Within r2SCAN+SOC, cubic Rh in Im-3m is found to have a max. abs. orbital moment on a single atom of 0.076 μB and an energy relative to fcc of 326.3 meV atom⁻¹.

Within PBEsol+SOC, NbCu3 in Pm-3m (on the lattice of NbRu3) is found to have a max. abs. orbital moment on a single atom of 0.015 μB.

Within PBEsol+SOC, tetragonal Nb3MnFe2 in P4/mmm is found to have a max. abs. orbital moment on a single atom of 0.027 μB.

Within PBEsol+SOC, PtMn in P4/mmm is found to have a max. abs. orbital moment on a single atom of 0.040 μB.